{"formula": "PtCuZnGa", "sg": "F-43m", "xc": "r²SCAN", "plasma frequency [eV]": 8.54, "RMS Fermi velocity [×10⁵ m/s]": 12.0, "product of electrical resistivity ρ and carrier mean free path λ [×10⁻¹⁶ Ω m²]": 8.12}
{"formula": "Y3ZnGa3Sn2", "sg": "P-62m", "xc": "r²SCAN", "volume-normalised absorption cross-section of a small spherical particle in water over 400–700 nm [μm²/μm³]": 10, "volume-normalised absorption cross-section of a small spherical particle in water over 700–1350 nm [μm²/μm³]": 3.3}
{"formula": "Sc6Zr3In", "sg": "P2_1/m", "xc": "r²SCAN", "DOS at the Fermi level [per eV per atom]": 0.78}
{"formula": "Er2Ni2Ga", "sg": "Immm", "xc": "r²SCAN", "ε′(633 nm)": -1.5, "absorptive part ε2 of the complex permittivity for 633 nm light": 18}
{"formula": "MgCuAs", "sg": "P4/nmm", "xc": "r²SCAN", "Bader partial charge averaged over Mg sites [e]": 1.64, "Bader partial charge averaged over Cu sites [e]": -0.04, "Bader partial charge averaged over As sites [e]": -1.60}
{"formula": "Ti3IrPtIn3", "sg": "P-6", "xc": "r²SCAN", "In quadrupolar coupling magnitude [MHz]": 160, "highest NQR transition frequency for In [MHz]": 26.6}
{"formula": "TlSnHF6", "sg": "P1", "xc": "r²SCAN", "volume [Å³ per atom]": 15.8}
{"formula": "Ba2Sr3Ge3Si4", "sg": "P-62m", "xc": "r²SCAN", "Ba 5d PDOS at EF (states/eV/Ba atom)": 0.27, "Sr 4d PDOS at EF (states/eV/Sr atom)": 0.25, "Ge 4s PDOS at EF (states/eV/Ge atom)": 0.008, "Ge 4p PDOS at EF (states/eV/Ge atom)": 0.22, "Si 3p PDOS at EF (states/eV/Si atom)": 0.093}
{"formula": "KB21H18", "sg": "C2", "xc": "r²SCAN", "band-gap shift per unit pressure [meV/GPa]": -68.3, "calculated dE_g/d ln V [eV]": 0.63, "calculated change in the smallest direct energy gap per unit volumetric strain [eV]": 0.58, "bulk modulus −V(∂P/∂V) [GPa]": 9.3}
{"formula": "Y2Pt3ZnGe4", "sg": "P-4m2", "xc": "r²SCAN", "Bader partial charge averaged over Y sites [e]": 1.80, "Bader partial charge averaged over Pt sites [e]": -1.37, "Bader partial charge averaged over Zn sites [e]": 0.25, "Bader partial charge averaged over Ge sites [e]": 0.06}
{"formula": "BaPr2ZnS5", "sg": "I4/mcm", "xc": "r²SCAN", "ratio of bulk to shear moduli (K/G)": 1.81, "longitudinal sound velocity [km s⁻¹]": 4.80, "speed of sound (transverse waves) [km s⁻¹]": 2.71, "mean sound velocity vm [km s⁻¹]": 3.01, "characteristic Debye temperature Θ [K]": 311, "amorphous limit of the lattice thermal conductivity [W/(m·K)]": 0.68}
{"formula": "Lu(OH)3 (lutetium trihydroxide)", "sg": "R-3", "xc": "r²SCAN", "volume [Å³ per atom]": 9.8}
{"formula": "HfTiZn", "sg": "I4mm", "xc": "r²SCAN", "remark": "metallic, and in good metals electrons carry most of the heat", "ratio of bulk to shear moduli (K/G)": 1.88, "longitudinal sound velocity [km s⁻¹]": 4.73, "speed of sound (transverse waves) [km s⁻¹]": 2.64, "mean sound velocity vm [km s⁻¹]": 2.94, "characteristic Debye temperature Θ [K]": 335, "amorphous limit of the lattice thermal conductivity [W/(m·K)]": 0.82}
{"formula": "KPuO2(CO3)", "sg": "P63/mmc", "xc": "r²SCAN", "ratio of bulk to shear moduli (K/G)": 1.37, "longitudinal sound velocity [km s⁻¹]": 3.75, "speed of sound (transverse waves) [km s⁻¹]": 2.28, "mean sound velocity vm [km s⁻¹]": 2.52, "characteristic Debye temperature Θ [K]": 312, "amorphous limit of the lattice thermal conductivity [W/(m·K)]": 0.80}
{"formula": "Na2InPuTe4", "sg": "P2/m", "xc": "r2SCAN+rVV10", "minimum indium–tellurium bond distance d_min [angstrom]": 3.01, "minimum plutonium–tellurium bond distance d_min [angstrom]": 3.11, "minimum sodium–tellurium bond distance d_min [angstrom]": 3.18}
{"formula": "SrZnAsO", "sg": "P-3m1", "xc": "r2SCAN shifted to the HSE06 gap", "ordinary refractive index at 589 nm": 3.06, "nc(589 nm)": 2.65}